First-principles data

compound & symmetry & theory & result \\
\hline
aluminum tin tantalum oxide AlSn₄Ta₃O₁₃ & #1 & DFT (r2SCAN) & computed Kane energy at the minimum direct band gap 1.31 eV \\
Ag3HS2 & R-3m & DFT (r2SCAN) & computed Kane energy at the minimum direct band gap 0.00 eV; computed offset of the absorption edge above E_g 0.57 eV \\
Rb2PtI6 & Fm-3m & r2SCAN+rVV10 & computed Kane energy at the minimum direct band gap 0.00 eV; computed offset of the absorption edge above E_g 0.72 eV \\
rubidium mercury sulfide Rb₂Hg₃S₄ & #72 & r2SCAN+rVV10 & computed Kane energy at the minimum direct band gap 0.00 eV \\